Relaxed structures from a DFT study of Ti on Mg's site next to interstitial H in MgO (Fm-3m)

They can include metastable forms, forms that only their symmetry keeps from distorting, and reference structures, such as a clean host or a free molecule. Many lattices were held, and may come from another functional. Learned potentials proposed many of the starting structures, and made any amorphous part.

A supercell with the defect (1 H, 38 Mg, 39 O and 1 Ti atoms, charge +1), relaxed in r2SCAN:
79
Lattice="-6.3057 4.2038 -6.3057 4.2038 6.3057 -6.3057 6.3057 -4.2038 -6.3057" pbc="T T T"
O 4.198 6.308 -16.823
Mg 2.107 4.194 -14.716
O 4.195 4.205 -14.701
Mg 6.304 4.212 -14.709
O 2.089 6.284 -14.693
Mg 4.195 6.299 -14.711
O 0.113 2.063 -12.725
Mg 2.148 2.067 -12.625
O 4.205 2.11 -12.612
Mg 6.303 2.1 -12.608
O 8.418 2.107 -12.608
O 2.016 4.182 -12.59
Mg 4.225 4.202 -12.611
O 6.314 4.214 -12.606
O -0.019 6.218 -12.591
Mg 2.107 6.309 -12.603
O 4.193 6.296 -12.614
Mg 0.002 8.423 -12.607
Ti -0.081 4.122 -12.53
H -0.98 3.223 -11.63
Mg 2.098 -0.002 -10.514
O 4.208 -0.001 -10.511
Mg 6.303 -0.002 -10.53
O 8.397 0.001 -10.5
O -2.141 2.06 -10.467
Mg 0.007 2.06 -10.467
O 2.092 2.105 -10.514
Mg 4.203 2.103 -10.512
O 6.299 2.083 -10.502
Mg 8.398 2.088 -10.499
Mg -2.141 4.213 -10.468
Mg 2.148 4.218 -10.474
O 4.206 4.206 -10.523
Mg 6.297 4.195 -10.5
O 0.113 4.318 -10.471
O -2.094 6.301 -10.516
O 2.122 6.326 -10.512
Mg 0.015 6.352 -10.472
Mg -2.106 8.409 -10.504
O -0.001 8.409 -10.512
Mg 6.322 -2.137 -8.454
Mg 4.167 0.014 -8.453
O 4.208 -2.095 -8.398
O 2.085 0.002 -8.419
Mg -2.11 2.091 -8.393
O -0.006 2.108 -8.411
Mg 2.1 2.108 -8.409
O 4.204 2.119 -8.427
Mg 6.298 2.105 -8.413
Mg -4.201 4.2 -8.408
O -2.091 4.202 -8.412
Mg 0.013 4.218 -8.382
O 2.111 4.209 -8.395
Mg 4.208 4.205 -8.41
O 6.301 4.192 -8.389
O -4.183 6.306 -8.426
Mg -2.096 6.309 -8.411
O 0.003 6.321 -8.393
Mg 2.109 6.309 -8.408
O 4.212 6.294 -8.419
O 6.286 -0.021 -8.32
O 4.166 0.114 -6.419
Mg 4.165 -2.143 -6.313
Mg 2.076 0.015 -6.319
O -2.112 2.09 -6.304
Mg -0.004 2.104 -6.308
O 2.087 2.112 -6.308
Mg 4.169 2.147 -6.32
O -4.19 4.194 -6.307
Mg -2.097 4.197 -6.308
O -0.004 4.207 -6.306
Mg 2.097 4.211 -6.304
O 4.211 4.201 -6.3
Mg 4.215 6.281 -6.318
Mg 0.006 0.002 -4.211
O 2.109 -0.002 -4.214
Mg -2.096 2.103 -4.203
O 0.005 2.112 -4.206
Mg 2.107 2.107 -4.209

A supercell with the defect (1 H, 38 Mg, 39 O and 1 Ti atoms, charge +1), relaxed in HSE06:
79
Lattice="-6.3057 4.2038 -6.3057 4.2038 6.3057 -6.3057 6.3057 -4.2038 -6.3057" pbc="T T T"
O 4.199 6.307 -16.823
Mg 2.106 4.194 -14.716
O 4.194 4.205 -14.7
Mg 6.303 4.211 -14.71
O 2.089 6.285 -14.694
Mg 4.196 6.299 -14.709
O 0.109 2.07 -12.721
Mg 2.147 2.067 -12.625
O 4.204 2.11 -12.611
Mg 6.302 2.1 -12.608
O 8.418 2.107 -12.608
O 2.01 4.182 -12.589
Mg 4.224 4.202 -12.61
O 6.314 4.214 -12.607
O -0.019 6.214 -12.59
Mg 2.107 6.308 -12.602
O 4.193 6.295 -12.613
Mg 0.001 8.422 -12.607
Ti -0.081 4.124 -12.531
H -0.97 3.234 -11.641
Mg 2.098 -0.002 -10.514
O 4.209 -0.001 -10.511
Mg 6.303 -0.002 -10.53
O 8.396 0.001 -10.5
O -2.133 2.068 -10.476
Mg 0.01 2.057 -10.465
O 2.092 2.104 -10.513
Mg 4.203 2.103 -10.511
O 6.3 2.084 -10.501
Mg 8.399 2.089 -10.5
Mg -2.143 4.217 -10.466
Mg 2.146 4.217 -10.474
O 4.206 4.205 -10.523
Mg 6.298 4.196 -10.5
O 0.109 4.314 -10.477
O -2.096 6.301 -10.515
O 2.121 6.325 -10.511
Mg 0.014 6.351 -10.473
Mg -2.107 8.409 -10.504
O -0.001 8.408 -10.513
Mg 6.321 -2.137 -8.453
Mg 4.167 0.013 -8.452
O 4.207 -2.096 -8.399
O 2.085 0.001 -8.418
Mg -2.109 2.091 -8.395
O -0.005 2.108 -8.411
Mg 2.1 2.108 -8.408
O 4.204 2.119 -8.426
Mg 6.298 2.104 -8.412
Mg -4.202 4.2 -8.407
O -2.091 4.202 -8.412
Mg 0.013 4.218 -8.383
O 2.111 4.209 -8.395
Mg 4.208 4.205 -8.41
O 6.302 4.192 -8.39
O -4.184 6.305 -8.426
Mg -2.097 6.31 -8.41
O 0.002 6.32 -8.393
Mg 2.108 6.308 -8.409
O 4.212 6.294 -8.419
O 6.285 -0.021 -8.315
O 4.173 0.11 -6.415
Mg 4.163 -2.145 -6.317
Mg 2.078 0.015 -6.318
O -2.112 2.09 -6.304
Mg -0.004 2.104 -6.308
O 2.087 2.112 -6.307
Mg 4.169 2.147 -6.32
O -4.191 4.194 -6.307
Mg -2.097 4.197 -6.308
O -0.004 4.207 -6.306
Mg 2.097 4.21 -6.304
O 4.211 4.201 -6.3
Mg 4.215 6.282 -6.318
Mg 0.006 0.002 -4.21
O 2.109 -0.002 -4.214
Mg -2.096 2.103 -4.203
O 0.005 2.112 -4.205
Mg 2.106 2.107 -4.209

A supercell with the defect (1 H, 38 Mg, 39 O and 1 Ti atoms, charge +1), relaxed in PBEsol:
79
Lattice="-6.3057 4.2038 -6.3057 4.2038 6.3057 -6.3057 6.3057 -4.2038 -6.3057" pbc="T T T"
O 4.198 6.308 -16.824
Mg 2.106 4.194 -14.715
O 4.195 4.205 -14.701
Mg 6.304 4.212 -14.71
O 2.089 6.284 -14.692
Mg 4.195 6.3 -14.711
O 0.111 2.07 -12.723
Mg 2.147 2.069 -12.625
O 4.205 2.11 -12.612
Mg 6.304 2.101 -12.608
O 8.419 2.107 -12.608
O 2.01 4.182 -12.59
Mg 4.223 4.203 -12.611
O 6.314 4.214 -12.607
O -0.019 6.213 -12.591
Mg 2.106 6.307 -12.603
O 4.192 6.295 -12.614
Mg 0.001 8.422 -12.606
Ti -0.079 4.125 -12.533
H -0.985 3.218 -11.625
Mg 2.098 -0.001 -10.514
O 4.209 -0.001 -10.512
Mg 6.303 -0.002 -10.529
O 8.397 0.001 -10.5
O -2.141 2.06 -10.467
Mg 0.007 2.063 -10.47
O 2.092 2.105 -10.515
Mg 4.203 2.103 -10.512
O 6.299 2.082 -10.501
Mg 8.399 2.088 -10.499
Mg -2.138 4.213 -10.471
Mg 2.147 4.217 -10.476
O 4.206 4.206 -10.524
Mg 6.297 4.195 -10.5
O 0.111 4.316 -10.477
O -2.094 6.301 -10.517
O 2.121 6.325 -10.512
Mg 0.014 6.351 -10.474
Mg -2.107 8.409 -10.504
O -0.001 8.409 -10.513
Mg 6.321 -2.135 -8.453
Mg 4.169 0.013 -8.453
O 4.209 -2.095 -8.399
O 2.086 0.002 -8.418
Mg -2.109 2.091 -8.393
O -0.006 2.109 -8.411
Mg 2.1 2.107 -8.408
O 4.205 2.119 -8.426
Mg 6.298 2.104 -8.411
Mg -4.201 4.2 -8.408
O -2.09 4.202 -8.412
Mg 0.013 4.217 -8.383
O 2.111 4.209 -8.396
Mg 4.208 4.205 -8.41
O 6.301 4.192 -8.388
O -4.184 6.306 -8.426
Mg -2.096 6.309 -8.411
O 0.003 6.32 -8.394
Mg 2.108 6.309 -8.409
O 4.212 6.294 -8.419
O 6.286 -0.021 -8.315
O 4.172 0.112 -6.417
Mg 4.168 -2.14 -6.314
Mg 2.078 0.014 -6.318
O -2.112 2.09 -6.304
Mg -0.004 2.104 -6.308
O 2.088 2.111 -6.307
Mg 4.17 2.146 -6.32
O -4.191 4.195 -6.307
Mg -2.096 4.198 -6.308
O -0.003 4.207 -6.305
Mg 2.097 4.21 -6.304
O 4.211 4.201 -6.3
Mg 4.215 6.282 -6.318
Mg 0.006 0.003 -4.211
O 2.109 -0.002 -4.215
Mg -2.096 2.103 -4.204
O 0.005 2.113 -4.206
Mg 2.107 2.106 -4.209

A supercell with the defect (1 H, 38 Mg, 39 O and 1 Ti atoms, charge +1), relaxed in RPBE:
79
Lattice="-6.3057 4.2038 -6.3057 4.2038 6.3057 -6.3057 6.3057 -4.2038 -6.3057" pbc="T T T"
O 4.198 6.308 -16.824
Mg 2.107 4.194 -14.716
O 4.195 4.205 -14.702
Mg 6.304 4.212 -14.709
O 2.089 6.284 -14.693
Mg 4.195 6.301 -14.712
O 0.109 2.061 -12.721
Mg 2.149 2.067 -12.625
O 4.206 2.11 -12.612
Mg 6.304 2.102 -12.607
O 8.418 2.107 -12.608
O 2.02 4.183 -12.591
Mg 4.221 4.202 -12.612
O 6.314 4.215 -12.606
O -0.018 6.223 -12.592
Mg 2.107 6.308 -12.603
O 4.192 6.296 -12.614
Mg 0.001 8.42 -12.606
Ti -0.079 4.125 -12.532
H -0.983 3.22 -11.627
Mg 2.097 -0.001 -10.515
O 4.208 -0.001 -10.512
Mg 6.304 -0.002 -10.527
O 8.398 0 -10.5
O -2.14 2.061 -10.468
Mg 0.006 2.065 -10.472
O 2.092 2.106 -10.516
Mg 4.203 2.103 -10.512
O 6.3 2.083 -10.501
Mg 8.399 2.088 -10.5
Mg -2.137 4.211 -10.472
Mg 2.149 4.217 -10.474
O 4.207 4.205 -10.523
Mg 6.296 4.196 -10.5
O 0.109 4.314 -10.468
O -2.093 6.3 -10.517
O 2.12 6.324 -10.512
Mg 0.014 6.353 -10.473
Mg -2.107 8.409 -10.503
O -0.001 8.41 -10.512
Mg 6.321 -2.137 -8.455
Mg 4.167 0.013 -8.455
O 4.209 -2.094 -8.399
O 2.084 0.002 -8.419
Mg -2.109 2.092 -8.393
O -0.006 2.109 -8.411
Mg 2.099 2.107 -8.408
O 4.205 2.118 -8.426
Mg 6.299 2.105 -8.413
Mg -4.2 4.2 -8.408
O -2.09 4.202 -8.412
Mg 0.012 4.217 -8.38
O 2.111 4.208 -8.394
Mg 4.208 4.205 -8.41
O 6.301 4.193 -8.389
O -4.184 6.306 -8.426
Mg -2.095 6.308 -8.411
O 0.004 6.321 -8.392
Mg 2.108 6.309 -8.408
O 4.211 6.293 -8.419
O 6.287 -0.02 -8.325
O 4.164 0.11 -6.415
Mg 4.169 -2.138 -6.312
Mg 2.074 0.013 -6.318
O -2.111 2.09 -6.303
Mg -0.004 2.104 -6.308
O 2.087 2.111 -6.307
Mg 4.169 2.148 -6.319
O -4.191 4.194 -6.307
Mg -2.096 4.197 -6.308
O -0.003 4.207 -6.304
Mg 2.097 4.21 -6.303
O 4.21 4.201 -6.3
Mg 4.214 6.28 -6.317
Mg 0.006 0.002 -4.21
O 2.108 -0.002 -4.214
Mg -2.097 2.104 -4.204
O 0.005 2.112 -4.207
Mg 2.108 2.105 -4.21
